| crystal | space group | theory | energy of formation [eV/atom] | experiment |
|---|---|---|---|---|
| ZrTaSb | I4/mmm | r²SCAN | -0.5 | - |
| beta-Mg2P2O7 | - | r²SCAN | -2.8 | - |
| MoCoB | #62 | r²SCAN | -0.4 | - |
| Ni5InAs | P4/mmm | r²SCAN | -0.2 | - |
| mitrofanovite Pt3Te4 | - | rev-vdW-DF2 | -0.4 | - |
| trigonal Na4Ti5O12 | - | r²SCAN | -3.0 | - |
| CrTcOF5·4H2O | #4 | r2SCAN+U+rVV10 | -1.7 | - |
| NbCoAs | #62 | r2SCAN+rVV10 | -0.5 | - |
| Al2SnO5 | #58 | HSE | -2.4 | - |
| HgAsP | I212121 | r²SCAN | 0.0 | - |
| Sr2O(CN2) | #166 | r²SCAN | -1.6 | - |
| La2Ni2Ge | #71 | r²SCAN | -0.5 | - |
| kappa-phase Zr9Mo4Ni | - | r²SCAN | -0.1 | - |
| ZrTa3N6 | #11 | r²SCAN | -1.4 | - |
| TaFeB | P-62m | r²SCAN | -0.6 | - |
| CaCu5-type LaNi5 | #191 | r²SCAN | -0.2 | formation enthalpy -159.1 kJ/mol (298 K, HCl solution calorimetry) |